Computed values

With r²SCAN+rVV10, we obtain for Cd3SeS2 (Cmc21) a bulk modulus of 60 GPa.
With r²SCAN+rVV10, we obtain for the potassium lithium magnesium telluride KLiMgTe2 (I-4m2) a bulk modulus of 22 GPa.
With r²SCAN, we obtain for Ti3Mn3O (Fd-3m) a bulk modulus of 128 GPa.
Calculations on the Nb-Fe-Co-Al compound Nb3Fe2Co4Al3 (P-3m1) with PBEsol yield a bulk modulus of 216 GPa.
With PBEsol, we obtain for the cobalt chromium nitride CoCrN2 (P-4m2) a bulk modulus of 259 GPa.
With r²SCAN, we obtain for the potassium sodium titanium telluride KNaTi2Te4 (P-3m1) a bulk modulus of 34 GPa.
Calculations on the Fe-Pd-Au compound FePd6Au (P4/mmm) with r²SCAN yield a bulk modulus of 180 GPa.
Calculations on the manganese iron cobalt silicide Mn7FeCo16Si8 (Fm-3m) with r²SCAN yield a bulk modulus of 238 GPa.